diamond cubic Si (Fd-3m), interstitial Ti, in its lowest form at each charge by DFT-r2SCAN => minimum principal component of the elastic dipole tensor for q = 0 (positive = expansive) 3.1 eV, intermediate principal elastic dipole component, charge 0 (sign convention: positive = expansive) 3.4 eV, largest principal value of the elastic dipole tensor in charge state 0 (positive for lattice expansion) 3.4 eV
beta-Si3N4, Mn_Si center, ground-state configuration in each charge state by DFT-r2SCAN (remark: the supercell may bias an open shell's anisotropy; not checked against measurements) => minimum principal component of the elastic dipole tensor for q = 0 (positive = expansive) 3.2 eV, intermediate principal elastic dipole component, charge 0 (sign convention: positive = expansive) 4.8 eV, largest principal value of the elastic dipole tensor in charge state 0 (positive for lattice expansion) 13.7 eV
θ-TaN (P-6m2), Sn_Ta center by RPBE (remark: a doubtful electronic state; not checked against measurements) => P_min, lowest principal value of the elastic dipole tensor P_ij (P > 0 for expansion) 7.6 eV, middle principal value of the elastic dipole tensor P_ij (positive = expands the crystal) 7.6 eV, largest principal value of the elastic dipole tensor (positive for lattice expansion) 17.2 eV
ZnO, Hf_Zn center, ground-state configuration in each charge state by DFT-HSE06 (remark: not checked against measurements) => lowest principal value of the defect elastic dipole, q = +2, Fermi energy at the valence-band maximum (expansion positive) 7.7 eV, elastic dipole tensor, middle principal component, q = +2, E_F at VBM, positive if the defect expands the lattice 13.0 eV, highest elastic dipole principal value for the defect with charge +2, Fermi level at the top of the valence band (expansion positive) 13.0 eV
hcp Co, Ir_Co center by RPBE (remark: this method missed its lab check) => P_min, lowest principal value of the elastic dipole tensor P_ij (P > 0 for expansion) 5.3 eV, middle principal value of the elastic dipole tensor P_ij (positive = expands the crystal) 6.2 eV, largest principal value of the elastic dipole tensor (positive for lattice expansion) 6.2 eV
sapphire (Al2O3), V_Al center, ground-state configuration in each charge state by DFT-r2SCAN (remark: not checked against measurements) => lowest principal value of the defect elastic dipole, q = -3, Fermi energy at the valence-band maximum (expansion positive) -1.8 eV, elastic dipole tensor, middle principal component, q = -3, E_F at VBM, positive if the defect expands the lattice 16.3 eV, highest elastic dipole principal value for the defect with charge -3, Fermi level at the top of the valence band (expansion positive) 16.3 eV
rutile SnO2, Mn_i center, lowest-energy structure on the migration pathway by DFT-r2SCAN (remark: the supercell may bias an open shell's anisotropy; not checked against measurements) => lowest principal value of the defect elastic dipole, q = +3, Fermi energy at the valence-band maximum (expansion positive) 8.1 eV, elastic dipole tensor, middle principal component, q = +3, E_F at VBM, positive if the defect expands the lattice 10.8 eV, highest elastic dipole principal value for the defect with charge +3, Fermi level at the top of the valence band (expansion positive) 17.8 eV
monoclinic ZrO2 (P21/c), Si on Zr's site, in its lowest form at each charge by DFT-r2SCAN (remark: the supercell may bias an open shell's anisotropy; not checked against measurements) => lowest principal value of the defect elastic dipole, q = -1, Fermi energy at the valence-band maximum (expansion positive) -0.8 eV, elastic dipole tensor, middle principal component, q = -1, E_F at VBM, positive if the defect expands the lattice 4.9 eV, highest elastic dipole principal value for the defect with charge -1, Fermi level at the top of the valence band (expansion positive) 8.2 eV
GaN, F_i-F_i, ground-state configuration in each charge state by DD-r²SCAN (remark: not checked against measurements) => lowest principal value of the defect elastic dipole, q = -2, Fermi energy at the valence-band maximum (expansion positive) 15.6 eV, elastic dipole tensor, middle principal component, q = -2, E_F at VBM, positive if the defect expands the lattice 17.4 eV, highest elastic dipole principal value for the defect with charge -2, Fermi level at the top of the valence band (expansion positive) 33.6 eV
monoclinic HfO2 (P21/c), Mg on Hf's site, in its lowest form at each charge by DFT-r2SCAN (remark: not checked against measurements) => minimum principal component of the elastic dipole tensor for q = 0 (positive = expansive) -5.4 eV, intermediate principal elastic dipole component, charge 0 (sign convention: positive = expansive) -0.9 eV, largest principal value of the elastic dipole tensor in charge state 0 (positive for lattice expansion) 5.8 eV
quartz (SiO2) (P3221), Re_Si center, ground-state configuration in each charge state by DD-r²SCAN (remark: the supercell may bias an open shell's anisotropy; not checked against measurements) => lowest principal value of the defect elastic dipole, q = +1, Fermi energy at the valence-band maximum (expansion positive) -1.4 eV, elastic dipole tensor, middle principal component, q = +1, E_F at VBM, positive if the defect expands the lattice 2.2 eV, highest elastic dipole principal value for the defect with charge +1, Fermi level at the top of the valence band (expansion positive) 3.2 eV
sinoite (Si2N2O), Co_Si center, ground-state configuration in each charge state by DFT-r2SCAN (remark: the supercell may bias an open shell's anisotropy; not checked against measurements) => lowest principal value of the defect elastic dipole, q = -2, Fermi energy at the valence-band maximum (expansion positive) 9.3 eV, elastic dipole tensor, middle principal component, q = -2, E_F at VBM, positive if the defect expands the lattice 13.7 eV, highest elastic dipole principal value for the defect with charge -2, Fermi level at the top of the valence band (expansion positive) 17.6 eV
4H-SiC (P63mc), As_Si-V_Si, lowest-energy structure on the migration pathway by DFT-HSE06 (remark: a rival form or path lies close; not checked against measurements) => lowest principal value of the defect elastic dipole, q = +1, Fermi energy at the valence-band maximum (expansion positive) -28.8 eV, elastic dipole tensor, middle principal component, q = +1, E_F at VBM, positive if the defect expands the lattice -2.0 eV, highest elastic dipole principal value for the defect with charge +1, Fermi level at the top of the valence band (expansion positive) 1.9 eV
monoclinic Ga2O3, N_O-V_Ga, ground-state configuration in each charge state by DD-r²SCAN (remark: not checked against measurements) => lowest principal value of the defect elastic dipole, q = +4, Fermi energy at the valence-band maximum (expansion positive) -0.5 eV, elastic dipole tensor, middle principal component, q = +4, E_F at VBM, positive if the defect expands the lattice 5.3 eV, highest elastic dipole principal value for the defect with charge +4, Fermi level at the top of the valence band (expansion positive) 9.6 eV
InP, As_P-V_P, lowest-energy structure on the migration pathway by DFT-r2SCAN (remark: a rival form or path lies close; this method missed its lab check) => lowest principal value of the defect elastic dipole, q = +1, Fermi energy at the valence-band maximum (expansion positive) -6.1 eV, elastic dipole tensor, middle principal component, q = +1, E_F at VBM, positive if the defect expands the lattice 0.3 eV, highest elastic dipole principal value for the defect with charge +1, Fermi level at the top of the valence band (expansion positive) 1.7 eV
rhombohedral perovskite LaAlO3, H_i center, lowest-energy structure on the migration pathway by DFT-PBEsol (remark: rough, as the host's stress is far from linear; a rival form or path lies close; not checked against measurements) => lowest principal value of the defect elastic dipole, q = +1, Fermi energy at the valence-band maximum (expansion positive) 0.4 eV, elastic dipole tensor, middle principal component, q = +1, E_F at VBM, positive if the defect expands the lattice 3.0 eV, highest elastic dipole principal value for the defect with charge +1, Fermi level at the top of the valence band (expansion positive) 11.4 eV